Calculated properties

Sn4Te3S [R-3m] / r²SCAN+rVV10 / ratio of absorption cross-section to particle volume for a small sphere suspended in water at wavelengths of 400 to 700 nm: 8.1 μm²/μm³ / ratio of absorption cross-section to particle volume for a small sphere suspended in water at wavelengths of 700 to 1350 nm: 1.8 μm²/μm³
YAuGa2 [Cmcm] / DFT-r2SCAN / ratio of absorption cross-section to particle volume for a small sphere suspended in water at wavelengths of 400 to 700 nm: 12 μm²/μm³ / ratio of absorption cross-section to particle volume for a small sphere suspended in water at wavelengths of 700 to 1350 nm: 4.0 μm²/μm³
NbVPd2 [P4/mmm] / DFT-r2SCAN / ratio of absorption cross-section to particle volume for a small sphere suspended in water at wavelengths of 400 to 700 nm: 14 μm²/μm³ / ratio of absorption cross-section to particle volume for a small sphere suspended in water at wavelengths of 700 to 1350 nm: 4.0 μm²/μm³
Rh3Se8 [R-3] / DFT-r2SCAN / ratio of absorption cross-section to particle volume for a small sphere suspended in water at wavelengths of 400 to 700 nm: 9.3 μm²/μm³ / ratio of absorption cross-section to particle volume for a small sphere suspended in water at wavelengths of 700 to 1350 nm: 2.6 μm²/μm³
Y3IrAg2In3 [P-62m] / DFT-r2SCAN / ratio of absorption cross-section to particle volume for a small sphere suspended in water at wavelengths of 400 to 700 nm: 19 μm²/μm³ / ratio of absorption cross-section to particle volume for a small sphere suspended in water at wavelengths of 700 to 1350 nm: 7.5 μm²/μm³
AgAu3Ga2 [C2/c] / DFT-r2SCAN / ratio of absorption cross-section to particle volume for a small sphere suspended in water at wavelengths of 400 to 700 nm: 14 μm²/μm³ / ratio of absorption cross-section to particle volume for a small sphere suspended in water at wavelengths of 700 to 1350 nm: 2.9 μm²/μm³
HfPd5Ag2 [I4/mmm] / DFT-r2SCAN / ratio of absorption cross-section to particle volume for a small sphere suspended in water at wavelengths of 400 to 700 nm: 12 μm²/μm³ / ratio of absorption cross-section to particle volume for a small sphere suspended in water at wavelengths of 700 to 1350 nm: 4.0 μm²/μm³
LiIrSb [P4/nmm] / DFT-r2SCAN / ratio of absorption cross-section to particle volume for a small sphere suspended in water at wavelengths of 400 to 700 nm: 17 μm²/μm³ / ratio of absorption cross-section to particle volume for a small sphere suspended in water at wavelengths of 700 to 1350 nm: 7.6 μm²/μm³
Y2RhIrGa4 [Amm2] / DFT-r2SCAN / ratio of absorption cross-section to particle volume for a small sphere suspended in water at wavelengths of 400 to 700 nm: 19 μm²/μm³ / ratio of absorption cross-section to particle volume for a small sphere suspended in water at wavelengths of 700 to 1350 nm: 6.3 μm²/μm³
Ti4ZnBi [Cmmm] / DFT-r2SCAN / ratio of absorption cross-section to particle volume for a small sphere suspended in water at wavelengths of 400 to 700 nm: 13 μm²/μm³ / ratio of absorption cross-section to particle volume for a small sphere suspended in water at wavelengths of 700 to 1350 nm: 4.6 μm²/μm³
MgHfIr4Zn2 [P4/mmm] / DFT-r2SCAN / ratio of absorption cross-section to particle volume for a small sphere suspended in water at wavelengths of 400 to 700 nm: 14 μm²/μm³ / ratio of absorption cross-section to particle volume for a small sphere suspended in water at wavelengths of 700 to 1350 nm: 7.3 μm²/μm³
RhCuZn3 [Cmcm] / DFT-r2SCAN / ratio of absorption cross-section to particle volume for a small sphere suspended in water at wavelengths of 400 to 700 nm: 22 μm²/μm³ / ratio of absorption cross-section to particle volume for a small sphere suspended in water at wavelengths of 700 to 1350 nm: 4.2 μm²/μm³
MnFe2Pt [I4/mmm] / DFT-r2SCAN / ratio of absorption cross-section to particle volume for a small sphere suspended in water at wavelengths of 400 to 700 nm: 11 μm²/μm³ / ratio of absorption cross-section to particle volume for a small sphere suspended in water at wavelengths of 700 to 1350 nm: 3.9 μm²/μm³
La3Cu4Si4 [Immm] / DFT-r2SCAN / ratio of absorption cross-section to particle volume for a small sphere suspended in water at wavelengths of 400 to 700 nm: 12 μm²/μm³ / ratio of absorption cross-section to particle volume for a small sphere suspended in water at wavelengths of 700 to 1350 nm: 4.4 μm²/μm³
NbV2Ru [P4/mmm] / DFT-r2SCAN / ratio of absorption cross-section to particle volume for a small sphere suspended in water at wavelengths of 400 to 700 nm: 9.7 μm²/μm³ / ratio of absorption cross-section to particle volume for a small sphere suspended in water at wavelengths of 700 to 1350 nm: 2.7 μm²/μm³
Ag6ZnGa2 [C2/m] / DFT-r2SCAN / ratio of absorption cross-section to particle volume for a small sphere suspended in water at wavelengths of 400 to 700 nm: 16 μm²/μm³ / ratio of absorption cross-section to particle volume for a small sphere suspended in water at wavelengths of 700 to 1350 nm: 2.2 μm²/μm³
SrIrPdGa2 [P4/nmm] / DFT-r2SCAN / ratio of absorption cross-section to particle volume for a small sphere suspended in water at wavelengths of 400 to 700 nm: 25 μm²/μm³ / ratio of absorption cross-section to particle volume for a small sphere suspended in water at wavelengths of 700 to 1350 nm: 5.3 μm²/μm³
Hf6BAs2 [P-62m] / DFT-r2SCAN / ratio of absorption cross-section to particle volume for a small sphere suspended in water at wavelengths of 400 to 700 nm: 14 μm²/μm³ / ratio of absorption cross-section to particle volume for a small sphere suspended in water at wavelengths of 700 to 1350 nm: 3.3 μm²/μm³
CaAg5Zn7 [Imm2] / DFT-r2SCAN / ratio of absorption cross-section to particle volume for a small sphere suspended in water at wavelengths of 400 to 700 nm: 18 μm²/μm³ / ratio of absorption cross-section to particle volume for a small sphere suspended in water at wavelengths of 700 to 1350 nm: 1.5 μm²/μm³
La2C [Cmce] / r²SCAN+rVV10 / ratio of absorption cross-section to particle volume for a small sphere suspended in water at wavelengths of 400 to 700 nm: 16 μm²/μm³ / ratio of absorption cross-section to particle volume for a small sphere suspended in water at wavelengths of 700 to 1350 nm: 8.6 μm²/μm³
AuNbS2 [P-6m2] / DFT-r2SCAN / ratio of absorption cross-section to particle volume for a small sphere suspended in water at wavelengths of 400 to 700 nm: 8.8 μm²/μm³ / ratio of absorption cross-section to particle volume for a small sphere suspended in water at wavelengths of 700 to 1350 nm: 1.7 μm²/μm³
Mg4Rh2Bi5 [P2/m] / DFT-r2SCAN / ratio of absorption cross-section to particle volume for a small sphere suspended in water at wavelengths of 400 to 700 nm: 17 μm²/μm³ / ratio of absorption cross-section to particle volume for a small sphere suspended in water at wavelengths of 700 to 1350 nm: 3.3 μm²/μm³
Ca3Pt4Zn7 [C2/m] / DFT-r2SCAN / ratio of absorption cross-section to particle volume for a small sphere suspended in water at wavelengths of 400 to 700 nm: 22 μm²/μm³ / ratio of absorption cross-section to particle volume for a small sphere suspended in water at wavelengths of 700 to 1350 nm: 3.6 μm²/μm³
Mg14NiCu [Amm2] / DFT-r2SCAN / ratio of absorption cross-section to particle volume for a small sphere suspended in water at wavelengths of 400 to 700 nm: 6.5 μm²/μm³ / ratio of absorption cross-section to particle volume for a small sphere suspended in water at wavelengths of 700 to 1350 nm: 1.8 μm²/μm³